Computed values

Within r2SCAN+rVV10, an isolated slab with 8 metal-atom layers built from bulk ferroelectric Pca21 HfO2 in the (101) orientation (polar axis: c, adsorbed H2O: 3 per face, cell area: 36 Å²) (remark: not checked against measurements; it may have no barrier to the lower form; only metastable) is found to have a change from the bulk in the spacing between cation layers 1 and 2 (counted from the polarization's positive face) of -9.7 %, a change from the bulk in the spacing between cation layers 2 and 3 (counted from the polarization's positive face) of 2.7 %, a change from the bulk in the spacing between cation layers 3 and 4 (counted from the polarization's positive face) of 1.0 %, a change from the bulk in the spacing between cation layers 4 and 5 (counted from the polarization's positive face) of 1.0 %, a change from the bulk in the spacing between cation layers 5 and 6 (counted from the polarization's positive face) of 1.9 % and a change from the bulk in the spacing between cation layers 6 and 7 (counted from the polarization's positive face) of 1.0 %. Within r2SCAN+rVV10, an M-phase (P21/c) Hf0.5Zr0.5O2 (011) film with 8 layers of metal ions and vacuum on both sides (1 HCl adsorbed on each side of the slab per 38 Å² cell, alternating Hf and Zr cation planes) (remark: not checked against measurements; sensitive to the arrangement of H) is found to have a change from the bulk in the spacing between cation layers 1 and 2 (counted from the face with the higher vacuum level) of -8.0 %, a change from the bulk in the spacing between cation layers 2 and 3 (counted from the face with the higher vacuum level) of 2.8 %, a change from the bulk in the spacing between cation layers 3 and 4 (counted from the face with the higher vacuum level) of -1.2 %, a change from the bulk in the spacing between cation layers 4 and 5 (counted from the face with the higher vacuum level) of 1.0 %, a change from the bulk in the spacing between cation layers 5 and 6 (counted from the face with the higher vacuum level) of -1.1 % and a change from the bulk in the spacing between cation layers 6 and 7 (counted from the face with the higher vacuum level) of 2.7 %. a free-standing β-Ga2O3 (010) slab (C2/m phase) with 10 cation layers (indices referred to a 12.2 × 3.0 × 5.8 Å cell, in-plane lattice parameters optimized, as-cut areas used, clean surfaces) was studied in r2SCAN+rVV10 (remark: this method missed its lab check), where its change from the bulk in the spacing between cation layers 1 and 2 (counted from the surface, mean of both faces) equals 15.4 %, its change from the bulk in the spacing between cation layers 2 and 3 (counted from the surface, mean of both faces) equals -2.5 %, its change from the bulk in the spacing between cation layers 3 and 4 (counted from the surface, mean of both faces) equals 2.7 %, its change from the bulk in the spacing between cation layers 4 and 5 (counted from the surface, mean of both faces) equals -0.6 % and its change from the bulk in the spacing between cation layers 5 and 6 (counted from the surface, mean of both faces) equals 1.6 %. a free-standing (100) film of 8 cation layers cut from rock salt (Fm-3m) ZnO (2×2 cell, with 4 H2O taken up on each face per 36 Å² cell) was studied in r2SCAN+rVV10 (remark: not checked against measurements), where its change from the bulk in the spacing between cation layers 1 and 2 (counted from the surface, mean of both faces) equals 6.4 %, its change from the bulk in the spacing between cation layers 2 and 3 (counted from the surface, mean of both faces) equals -1.6 %, its change from the bulk in the spacing between cation layers 3 and 4 (counted from the surface, mean of both faces) equals 0.5 % and its change from the bulk in the spacing between cation layers 4 and 5 (counted from the surface, mean of both faces) equals -0.4 %. a free-standing (011) film of 8 cation layers cut from polar orthorhombic (Pca21) ZrO2 (polar axis c, 1×2 cell, with 1 × (F⁻ added on the positive face and O replaced by F on the negative face) per 76 Å² cell) was studied in r2SCAN+rVV10 (remark: not checked against measurements; it may have no barrier to the lower form; only metastable), where its change from the bulk in the spacing between cation layers 1 and 2 (counted from the polarization's positive face) equals -27.6 %, its change from the bulk in the spacing between cation layers 2 and 3 (counted from the polarization's positive face) equals 20.0 %, its change from the bulk in the spacing between cation layers 3 and 4 (counted from the polarization's positive face) equals -8.7 %, its change from the bulk in the spacing between cation layers 4 and 5 (counted from the polarization's positive face) equals 7.3 % and its change from the bulk in the spacing between cation layers 5 and 6 (counted from the polarization's positive face) equals -3.7 %. Within r2SCAN+rVV10, a Pbcn SnO2 (001) slab model (α-PbO2 prototype, 7 cation layers, no substrate) (indexed with a = 4.7 Å, b = 5.7 Å, c = 5.2 Å, no adsorbates) (remark: this method missed its lab check) is found to have a change from the bulk in the spacing between cation layers 1 and 2 (counted from the surface, mean of both faces) of 0.5 %, a change from the bulk in the spacing between cation layers 2 and 3 (counted from the surface, mean of both faces) of 1.6 % and a change from the bulk in the spacing between cation layers 3 and 4 (counted from the surface, mean of both faces) of -0.2 %. a free-standing (110) film of 8 cation layers cut from cubic (fluorite, Fm-3m) CeO2 (at +2% biaxial strain, bare) was studied in r2SCAN+rVV10 (remark: this method missed its lab check), where its change from the bulk in the spacing between cation layers 1 and 2 (counted from the surface, mean of both faces) equals -15.6 %, its change from the bulk in the spacing between cation layers 2 and 3 (counted from the surface, mean of both faces) equals 8.7 %, its change from the bulk in the spacing between cation layers 3 and 4 (counted from the surface, mean of both faces) equals -4.5 % and its change from the bulk in the spacing between cation layers 4 and 5 (counted from the surface, mean of both faces) equals 3.7 %.